First-principles data

Ca₁₂Be₁₇O₂₉ (F-43m); r²SCAN; vibrational free energy (50 K) 89 meV/atom; vibrational free energy (100 K) 89 meV/atom; vibrational free energy (200 K) 84 meV/atom; vibrational free energy (298 K) 73 meV/atom; vibrational free energy (600 K) 7 meV/atom; vibrational free energy (1000 K) -131 meV/atom
SrGa₄S₇ (Pmn2₁); r²SCAN; vibrational free energy (50 K) 39 meV/atom; vibrational free energy (100 K) 36 meV/atom; vibrational free energy (200 K) 19 meV/atom; vibrational free energy (298 K) -8 meV/atom; vibrational free energy (600 K) -132 meV/atom; vibrational free energy (1000 K) -354 meV/atom
SrAl₂As₂ (R-3m); r²SCAN+rVV10; vibrational free energy (50 K) 36 meV/atom; vibrational free energy (100 K) 32 meV/atom; vibrational free energy (200 K) 15 meV/atom; vibrational free energy (298 K) -12 meV/atom; vibrational free energy (600 K) -138 meV/atom; vibrational free energy (1000 K) -363 meV/atom
PbTaF₇ (P2₁/m); r²SCAN; vibrational free energy (50 K) 50 meV/atom; vibrational free energy (100 K) 46 meV/atom; vibrational free energy (200 K) 30 meV/atom; vibrational free energy (298 K) 5 meV/atom; vibrational free energy (600 K) -109 meV/atom; vibrational free energy (1000 K) -318 meV/atom
hexagonal perovskite RbMgH₃ (P6₃/mmc); r²SCAN; vibrational free energy (50 K) 107 meV/atom; vibrational free energy (100 K) 105 meV/atom; vibrational free energy (200 K) 97 meV/atom; vibrational free energy (298 K) 83 meV/atom; vibrational free energy (600 K) 12 meV/atom; vibrational free energy (1000 K) -131 meV/atom
SrCu2Sb2 (P4/nmm); r²SCAN; vibrational free energy (50 K) 19 meV/atom; vibrational free energy (100 K) 13 meV/atom; vibrational free energy (200 K) -14 meV/atom; vibrational free energy (298 K) -54 meV/atom; vibrational free energy (600 K) -218 meV/atom; vibrational free energy (1000 K) -496 meV/atom
BaSr₂Mn₂Si₄O₁₄ (C2); r²SCAN+U; vibrational free energy (50 K) 81 meV/atom; vibrational free energy (100 K) 80 meV/atom; vibrational free energy (200 K) 71 meV/atom; vibrational free energy (298 K) 57 meV/atom; vibrational free energy (600 K) -22 meV/atom; vibrational free energy (1000 K) -179 meV/atom
Y2GeO5 (C2/c); r²SCAN; vibrational free energy (50 K) 66 meV/atom; vibrational free energy (100 K) 65 meV/atom; vibrational free energy (200 K) 55 meV/atom; vibrational free energy (298 K) 38 meV/atom; vibrational free energy (600 K) -51 meV/atom; vibrational free energy (1000 K) -223 meV/atom
K₂AgAuTe₂ (P-6m2); r²SCAN+rVV10; vibrational free energy (50 K) 16 meV/atom; vibrational free energy (100 K) 7 meV/atom; vibrational free energy (200 K) -26 meV/atom; vibrational free energy (298 K) -70 meV/atom; vibrational free energy (600 K) -250 meV/atom; vibrational free energy (1000 K) -549 meV/atom
NaLi2LaP2 (P-3m1); r²SCAN; vibrational free energy (50 K) 43 meV/atom; vibrational free energy (100 K) 40 meV/atom; vibrational free energy (200 K) 27 meV/atom; vibrational free energy (298 K) 4 meV/atom; vibrational free energy (600 K) -108 meV/atom; vibrational free energy (1000 K) -315 meV/atom
CaYP₇O₂₀ (C2/c); r²SCAN; vibrational free energy (50 K) 98 meV/atom; vibrational free energy (100 K) 96 meV/atom; vibrational free energy (200 K) 88 meV/atom; vibrational free energy (298 K) 73 meV/atom; vibrational free energy (600 K) -2 meV/atom; vibrational free energy (1000 K) -152 meV/atom
NbNiIn (F-43m); r²SCAN; vibrational free energy (50 K) 34 meV/atom; vibrational free energy (100 K) 31 meV/atom; vibrational free energy (200 K) 14 meV/atom; vibrational free energy (298 K) -13 meV/atom; vibrational free energy (600 K) -138 meV/atom; vibrational free energy (1000 K) -363 meV/atom
SrMo6S8 (R-3); r²SCAN; vibrational free energy (50 K) 42 meV/atom; vibrational free energy (100 K) 39 meV/atom; vibrational free energy (200 K) 25 meV/atom; vibrational free energy (298 K) 2 meV/atom; vibrational free energy (600 K) -112 meV/atom; vibrational free energy (1000 K) -322 meV/atom
Y₃VO₅(OH)₃ (P2₁/m); r²SCAN+U; vibrational free energy (50 K) 114 meV/atom; vibrational free energy (100 K) 113 meV/atom; vibrational free energy (200 K) 106 meV/atom; vibrational free energy (298 K) 92 meV/atom; vibrational free energy (600 K) 18 meV/atom; vibrational free energy (1000 K) -131 meV/atom
C₄H₉CuNO₃ (P2₁/c); r²SCAN+rVV10; vibrational free energy (50 K) 217 meV/atom; vibrational free energy (100 K) 216 meV/atom; vibrational free energy (200 K) 210 meV/atom; vibrational free energy (298 K) 201 meV/atom; vibrational free energy (600 K) 154 meV/atom; vibrational free energy (1000 K) 56 meV/atom
ErTi₂Ga₄ (I4/mmm); r²SCAN; vibrational free energy (50 K) 29 meV/atom; vibrational free energy (100 K) 26 meV/atom; vibrational free energy (200 K) 6 meV/atom; vibrational free energy (298 K) -25 meV/atom; vibrational free energy (600 K) -162 meV/atom; vibrational free energy (1000 K) -403 meV/atom
SrCa2SnSe4 (P2/m); r²SCAN+rVV10; vibrational free energy (50 K) 23 meV/atom; vibrational free energy (100 K) 17 meV/atom; vibrational free energy (200 K) -7 meV/atom; vibrational free energy (298 K) -43 meV/atom; vibrational free energy (600 K) -197 meV/atom; vibrational free energy (1000 K) -461 meV/atom
YPS₄ (I4₁/acd); r²SCAN; vibrational free energy (50 K) 47 meV/atom; vibrational free energy (100 K) 44 meV/atom; vibrational free energy (200 K) 29 meV/atom; vibrational free energy (298 K) 5 meV/atom; vibrational free energy (600 K) -108 meV/atom; vibrational free energy (1000 K) -315 meV/atom
Sr₂YSbO₆ (R-3); r²SCAN; vibrational free energy (50 K) 57 meV/atom; vibrational free energy (100 K) 55 meV/atom; vibrational free energy (200 K) 42 meV/atom; vibrational free energy (298 K) 22 meV/atom; vibrational free energy (600 K) -79 meV/atom; vibrational free energy (1000 K) -269 meV/atom
BaSr₃S₄ (Cmmm); r²SCAN+rVV10; vibrational free energy (50 K) 28 meV/atom; vibrational free energy (100 K) 24 meV/atom; vibrational free energy (200 K) 4 meV/atom; vibrational free energy (298 K) -27 meV/atom; vibrational free energy (600 K) -166 meV/atom; vibrational free energy (1000 K) -410 meV/atom
Mg3(BO3)2 (Pnnm); r²SCAN; vibrational free energy (50 K) 100 meV/atom; vibrational free energy (100 K) 99 meV/atom; vibrational free energy (200 K) 95 meV/atom; vibrational free energy (298 K) 85 meV/atom; vibrational free energy (600 K) 25 meV/atom; vibrational free energy (1000 K) -105 meV/atom
Cs₂B₁₂H₁₂ (Fm-3); r²SCAN; vibrational free energy (50 K) 180 meV/atom; vibrational free energy (100 K) 178 meV/atom; vibrational free energy (200 K) 172 meV/atom; vibrational free energy (298 K) 164 meV/atom; vibrational free energy (600 K) 117 meV/atom; vibrational free energy (1000 K) 15 meV/atom
Zn₃(AsO₄)₂ (P2₁/c); r²SCAN; vibrational free energy (50 K) 70 meV/atom; vibrational free energy (100 K) 68 meV/atom; vibrational free energy (200 K) 58 meV/atom; vibrational free energy (298 K) 41 meV/atom; vibrational free energy (600 K) -48 meV/atom; vibrational free energy (1000 K) -221 meV/atom
LaMg₃As₃ (R-3); r²SCAN+rVV10; vibrational free energy (50 K) 33 meV/atom; vibrational free energy (100 K) 29 meV/atom; vibrational free energy (200 K) 12 meV/atom; vibrational free energy (298 K) -17 meV/atom; vibrational free energy (600 K) -146 meV/atom; vibrational free energy (1000 K) -378 meV/atom
Rb2CaCd2O4 (C2/m); r²SCAN; vibrational free energy (50 K) 40 meV/atom; vibrational free energy (100 K) 36 meV/atom; vibrational free energy (200 K) 19 meV/atom; vibrational free energy (298 K) -8 meV/atom; vibrational free energy (600 K) -133 meV/atom; vibrational free energy (1000 K) -356 meV/atom
HgCdS₂ (P3m1); r²SCAN+rVV10; vibrational free energy (50 K) 28 meV/atom; vibrational free energy (100 K) 20 meV/atom; vibrational free energy (200 K) -6 meV/atom; vibrational free energy (298 K) -43 meV/atom; vibrational free energy (600 K) -199 meV/atom; vibrational free energy (1000 K) -465 meV/atom
La₂MgNi₂ (P4/mbm); r²SCAN; vibrational free energy (50 K) 18 meV/atom; vibrational free energy (100 K) 11 meV/atom; vibrational free energy (200 K) -18 meV/atom; vibrational free energy (298 K) -59 meV/atom; vibrational free energy (600 K) -228 meV/atom; vibrational free energy (1000 K) -513 meV/atom
SbSe (P-3m1); r²SCAN+rVV10; vibrational free energy (50 K) 18 meV/atom; vibrational free energy (100 K) 10 meV/atom; vibrational free energy (200 K) -19 meV/atom; vibrational free energy (298 K) -60 meV/atom; vibrational free energy (600 K) -231 meV/atom; vibrational free energy (1000 K) -518 meV/atom
Mn(CO₃)₂ (P2₁/c); r²SCAN+U; vibrational free energy (50 K) 115 meV/atom; vibrational free energy (100 K) 114 meV/atom; vibrational free energy (200 K) 109 meV/atom; vibrational free energy (298 K) 98 meV/atom; vibrational free energy (600 K) 38 meV/atom; vibrational free energy (1000 K) -89 meV/atom
Cs₂NbF₆ (P-3m1); r²SCAN; vibrational free energy (50 K) 36 meV/atom; vibrational free energy (100 K) 31 meV/atom; vibrational free energy (200 K) 9 meV/atom; vibrational free energy (298 K) -23 meV/atom; vibrational free energy (600 K) -162 meV/atom; vibrational free energy (1000 K) -404 meV/atom
La₃SbO₃ (C2/m); r²SCAN; vibrational free energy (50 K) 37 meV/atom; vibrational free energy (100 K) 33 meV/atom; vibrational free energy (200 K) 15 meV/atom; vibrational free energy (298 K) -13 meV/atom; vibrational free energy (600 K) -140 meV/atom; vibrational free energy (1000 K) -368 meV/atom
Sc₃AlO₆ (Cmc2₁); r²SCAN; vibrational free energy (50 K) 75 meV/atom; vibrational free energy (100 K) 75 meV/atom; vibrational free energy (200 K) 69 meV/atom; vibrational free energy (298 K) 56 meV/atom; vibrational free energy (600 K) -16 meV/atom; vibrational free energy (1000 K) -167 meV/atom